Simulation summary

[HISS] an O vacancy with added 2 H near the interface of SiO2 on 4H-SiC(11-20), 0.6 Å into the amorphous SiO2 from interface 1 (remark: one site in one model; shallow levels aren't counted; the passivant doesn't stay bonded at the defect; the defect moves or rebonds away from this site): favoured charge state with the Fermi energy at the 4H-SiC VBM = 1 e, stable charge state at the CBM of 4H-SiC = 0.00 e